Simulation summary

Calculations on Pb₂ZnO₂I₂ (space group C2/m) with rVV10 (remark: without LO-TO splitting) yield a top zone-centre optical mode of 538 cm^-1. With DFT (r2SCAN), we obtain for Ru2Si (space group Fm-3m) (at 4 GPa) (remark: without LO-TO splitting) a top zone-centre optical mode of 413 cm^-1.